{"formula": "β-Ga2O3", "sg": "C2/m", "case": "Cl on O's site next to Li on Ga's site, charge +1, spin 1, on the Ga site with 4 O at a mean 1.84 Å and the O site with 3 Ga at a mean 1.91 Å, about Cs symmetry, nucleus: Ga with 4 O at 1.81 to 1.86 Å, 3.26 Å from the atom with the most spin", "xc": "DD-PBE0 on HSE06 geometries", "⁶⁹Ga quadrupole coupling constant [MHz]": -23.3, "Voronoi spin population of the atom [electrons]": -0.004}
{"formula": "wurtzite gallium mononitride", "case": "B–Mn complex (BGa–MnGa), charge +2, spin 1, about Cs symmetry, nucleus: Ga with 4 N at 1.94 to 2.02 Å, 3.18 Å from the atom with the most spin, mean of 2 alike", "xc": "DD-PBE0 on HSE06 geometries", "⁶⁹Ga quadrupole coupling constant [MHz]": 18.2, "Voronoi spin population of the atom [electrons]": 0.006}
{"formula": "rutile SnO2", "sg": "P42/mnm", "case": "Ga on Sn's site next to N on O's site, charge -1, spin 1/2, about C2v symmetry, nucleus: Ga with 5 O at 1.98 to 2.04 Å and 1 N at 2.03 Å, part of the defect, 2.03 Å from the atom with the most spin", "xc": "DFT-HSE06", "remark": "the sign means little, as η is near 1", "⁶⁹Ga quadrupole coupling constant [MHz]": 17.2, "asymmetry parameter of the electric-field-gradient (EFG) tensor": 0.93}
{"formula": "rutile GeO2", "sg": "P42/mnm", "case": "Ga on Ge's site, charge 0, spin 1/2, about Cs symmetry, nucleus: Ga with 6 O at 1.88 to 2.06 Å, part of the defect, 2.06 Å from the atom with the most spin", "xc": "r²SCAN on HSE06 geometries", "⁶⁹Ga quadrupole coupling constant [MHz]": -12.1, "Voronoi spin population of the atom [electrons]": -0.005}
{"formula": "wurtzite AlN", "sg": "P63mc", "case": "C on N's site next to Ga on Al's site, charge +1, spin 1, about C1 symmetry, nucleus: Ga with 3 N at 1.90 to 1.94 Å and 1 C at 2.00 Å, part of the defect, 2.0 Å from the atom with the most spin", "xc": "PBEsol on HSE06 geometries", "⁶⁹Ga quadrupole coupling constant [MHz]": -13.3, "Voronoi spin population of the atom [electrons]": 0.026}
{"formula": "ordered Hf0.5Zr0.5O2", "sg": "Pc", "case": "F–Ga complex (FO–GaHf), polar orthorhombic phase, Hf and Zr in alternate (001) planes, charge -1, spin 1/2, on the O site with 2 Hf and 1 Zr at a mean 2.11 Å, about C1 symmetry, nucleus: Ga with 3 O at 1.97 to 2.00 Å, part of the defect and with the most spin", "xc": "PBEsol on HSE06 geometries", "remark": "this charge is never the stable one", "⁶⁹Ga quadrupole coupling constant [MHz]": 18.9, "Voronoi spin population of the atom [electrons]": 0.439}
{"formula": "m-zirconium(IV) oxide", "case": "Ga–N complex (GaZr–NO), charge +1, spin 1/2, on the O site with 3 Zr at a mean 2.09 Å, about C1 symmetry, nucleus: Ga with 4 O at 1.85 to 2.17 Å and 1 N at 1.93 Å, part of the defect, 1.93 Å from the atom with the most spin", "xc": "DFT-HSE06", "remark": "this charge is never the stable one", "⁶⁹Ga quadrupole coupling constant [MHz]": -25.3, "asymmetry parameter of the electric-field-gradient (EFG) tensor": 0.75, "Voronoi spin population of the atom [electrons]": -0.004, "N_s↑ − N_s↓ in the atom's PAW sphere [electrons]": -0.006, "PAW-sphere p spin population of the atom [electrons]": -0.007, "d-projected spin magnetization within the atom's PAW sphere [electrons]": 0.004}
{"formula": "indium gallium zinc oxide", "sg": "P2/m", "case": "Hf–Li complex (HfIn–LiZn), Ga and Zn ordered in rows, charge +1, spin 1/2, on the In site with 6 O at a mean 2.19 Å, about C1 symmetry, nucleus: Ga with 5 O at 1.86 to 2.11 Å, 1.97 Å from the atom with the most spin, the higher in isotropic coupling's size of 2 such", "xc": "r²SCAN on HSE06 geometries", "⁶⁹Ga quadrupole coupling constant [MHz]": 17.7, "Voronoi spin population of the atom [electrons]": -0.009}